Within RPA@r2SCAN, VWIrRh5 (space group Amm2) is found to have an energy of mixing from W2IrRh5 and V2IrRh5 in the Amm2 structure of -8.018 meV/atom.